Formula; Functional; Remark; Reaction energy for separately adsorbed reactants and products [eV]
Ru(CH3CH(CH2)CH3)Cl(CO)3(ads) → Ru(CH3C(CH2)CH3)Cl(CO)3(ads) + H(ads) on RuAl(110) (Al/Ru-terminated); r²SCAN+rVV10//rev-vdW-DF2; "this method puts whole depositions too far uphill; a ligand is bound by another atom than usual; the slab's lower magnetic state isn't used"; -0.65